We ran r²SCAN on an In atom (with a share of the trapped electrons; neighbours O at 2.17, 2.23, 2.29 and 2.30 Å; nearest metal Zn at 3.01 Å; 4.04 Å from the defect) at interstitial H (charge -1; as a hydroxyl; nearest metals Ga at 2.3 Å, Zn at 2.4 Å, Zn at 2.7 Å, Ga at 2.8 Å and In at 2.9 Å) in low-density amorphous structure of InGaZnO4 at 5.53 grams per cubic centimetre (remark: not checked against measurements; a learned potential made the glass; metals trap two of the electrons, and in HSE06 such forms are almost never as stable as charge +1; without the cell's charged background, about 0.2 eV higher per unit of positive charge; with the core hole its sign may differ) and found that its initial-state In 1s core-level binding energy shift relative to the In average in the defect-free film is 0.49 eV and its initial-state In 1s core-level binding energy shift relative to the same atom in the defect-free structure is 0.63 eV.